Crystal; System; Method; Remark; E/atom above the bulk metal [eV]; Mean adsorption energy per atom relative to free atoms (positive = exothermic) [eV]
m-WO₃(001)-supported W_3 cluster (bare support); most stable structure located, not reacted with the substrate; rev-vdW-DF2; "the same calculation in r2SCAN+rVV10 missed its lab check; may include a change of the surface itself; an atom lies within the surface; rests on an intact structure that is metastable against reacting with the surface; a cluster reacted with the surface in this method; the flat form may be barely stable, or a saddle; the flat form isn't level"; 2.22; 6.51